Calculated properties

We ran r2SCAN meta-GGA on Mg₂NbN₃ (space group Cm) and found that its mass per unit volume is 4.82 g/cc, its E_hull (compound itself excluded from the hull) is 21 meV per atom and its cohesive energy of the solid is 5.26 eV atom⁻¹.

When CsKTeS₂ (space group Cmc2₁) is calculated with r2SCAN+rVV10, the mass per unit volume is 3.73 g/cc and the cohesive energy of the solid is 3.08 eV atom⁻¹.

When Pd₈Pt₁₁Zn₅ (space group P4/mmm) is calculated with r2SCAN meta-GGA, the mass per unit volume is 15.61 g/cc, the E_hull (compound itself excluded from the hull) is 14 meV per atom, the cohesive energy of the solid is 4.59 eV atom⁻¹ and the density of states at the Fermi energy is 0.80 per eV per atom.

When rutile VO2 (space group P42/mnm) is calculated with r2SCAN meta-GGA, the mass per unit volume is 4.72 g/cc, the E_hull (compound itself excluded from the hull) is 14 meV per atom, the cohesive energy of the solid is 6.08 eV atom⁻¹ and the density of states at the Fermi energy is 0.43 per eV per atom. Experimentally, VO2 (P42/mnm) has a density of 4.65 g/cm³ (tetragonal, theoretical density). Experimentally, VO2 (P21/c) has a cohesive energy of 5.96 eV per atom (heats of formation).

We ran r2SCAN meta-GGA on Zn₂SbI (space group Pna2₁) and found that its mass per unit volume is 5.07 g/cc, its E_hull (compound itself excluded from the hull) is 24 meV per atom and its cohesive energy of the solid is 1.96 eV atom⁻¹.

We ran r2SCAN meta-GGA on I-Cu₂WS₄ (space group I-42m) and found that its mass per unit volume is 4.68 g/cc, its E_hull (compound itself excluded from the hull) is 2 meV per atom and its cohesive energy of the solid is 4.49 eV atom⁻¹.

We ran r2SCAN+rVV10 on TlSeCl (space group P1) and found that its mass per unit volume is 6.09 g/cc and its cohesive energy of the solid is 2.90 eV atom⁻¹.

When RhTeCl (space group C2/m) is calculated with r2SCAN+D4, the mass per unit volume is 6.27 g/cc and the E_hull (compound itself excluded from the hull) is -42 meV per atom.

When LiVIrGa (space group F-43m) is calculated with r2SCAN+rVV10, the mass per unit volume is 10.20 g/cc, the E_hull (compound itself excluded from the hull) is -35 meV per atom and the cohesive energy of the solid is 4.86 eV atom⁻¹.

When CuS (space group Amm2) is calculated with r2SCAN meta-GGA, the mass per unit volume is 4.73 g/cc, the cohesive energy of the solid is 3.70 eV atom⁻¹ and the density of states at the Fermi energy is 0.281 per eV per atom. In the lab, CuS (P63/mmc) shows a density of 4.68 g/cm³ and a cohesive energy of 668 kJ/mol (heats of formation).

When Li₂ZrN₂ (space group P-3m1) is calculated with r2SCAN meta-GGA, the mass per unit volume is 4.38 g/cc, the E_hull (compound itself excluded from the hull) is -114 meV per atom and the cohesive energy of the solid is 5.00 eV atom⁻¹.

We ran r2SCAN meta-GGA on RuCuGa₂ (space group P4/mmm) and found that its mass per unit volume is 9.42 g/cc, its E_hull (compound itself excluded from the hull) is 102 meV per atom, its cohesive energy of the solid is 4.19 eV atom⁻¹ and its density of states at the Fermi energy is 0.29 per eV per atom.